Simulation summary

According to DFT (r2SCAN), the (112) surface plane of Ag3AsS4 (space group No. 121) has a surface energy of 0.33 J/m2.
According to DFT (r2SCAN), the (111) surface of AgInAl4Se8 (space group C2) (remark: may be polar) has a surface energy of 0.50 J/m2.